First-principles data

At the DFT-r2SCAN level, Be$_{2}$SeS [#122] shows a shortest Be–S distance of 2.12 Å and a shortest Be–Se distance of 2.22 Å.

According to DFT-r2SCAN, Cu$_{2}$ScO$_{4}$ [#88] has a shortest Cu–O distance of 1.86 Å and a shortest Sc–O distance of 2.21 Å.

At the DFT-r2SCAN level, Ti$_{4}$GeC$_{3}$ MAX phase shows a shortest Ti–C distance of 2.08 Å and a shortest Ti–Ge distance of 2.74 Å.

According to DFT-r2SCAN, Sc5Hf3N8 [R-3m] has a shortest Hf–N distance of 2.23 Å and a shortest Sc–N distance of 2.25 Å.